Simulation summary

Within DFT (r2SCAN), hexagonal AuCV2 (P6_3/mmc, hexagonal) is found to have a ρph(300 K) along the best-conducting direction (r2SCAN) of 16.30 μΩ cm.